Simulation summary

W2Mo2S3Se5 [P3m1], biaxial ε_∥ = -0.75%, (0001) plane | PET-OMat-S+D3(BJ) (machine-learned potential) | average volume per atom: 18.7 A^3/atom